DFT results

GaAs(110), with one OH on each top Ga and one H on each top As, reaction O-H* + InMe3 → O-InMe2* + CH4 (first ligand exchange), 1.35 nm² cell / transition-state theory on HSE06-D3(BJ)//r²SCAN+rVV10 (remark: r2SCAN+rVV10 missed its lab check on barriers) / log rate (base 10, s⁻¹ per free site) with the gas at 1 Torr as the initial state, at 100 °C: 3.4 / log rate (base 10, s⁻¹ per free site) with the gas at 1 Torr as the initial state, at 200 °C: 2.4 / log rate (base 10, s⁻¹ per free site) with the gas at 1 Torr as the initial state, at 300 °C: 1.7 / log rate (base 10, s⁻¹ per free site) with the gas at 1 Torr as the initial state, at 400 °C: 1.3 / log k (base 10, s⁻¹) referenced to the adsorbed state, T = 100 °C: 3.5 / log k (base 10, s⁻¹) referenced to the adsorbed state, T = 200 °C: 5.5